Calculated properties

| crystal | method | remark | result |
|---|---|---|---|
| Cu(110) contact to BiAlO3(11-20) | r²SCAN+rVV10 with HSE06 band edges | this method failed a lab check: a barrier's change between two metals on one substrate | hole barrier 2.63 eV |
| BaS3(100)/hexagonal MoTe2(0001) interface | r²SCAN+rVV10 | - | work of separation 0.276 J/m²; shortest distance across 3.09 Å; interface dipole 0.0920 eV |
| interface between NbZr and a-SiO2 | r2SCAN meta-GGA | a learned potential made the glass | effective work function 3.80 eV; work function of the parted electrode 3.41 eV; unrelaxed work of separation 2.93 J/m² |
| Sr(10-11)/Li3TaO4(010) interface | r²SCAN+rVV10 | - | shortest distance across 2.52 Å; interface dipole 0.824 eV |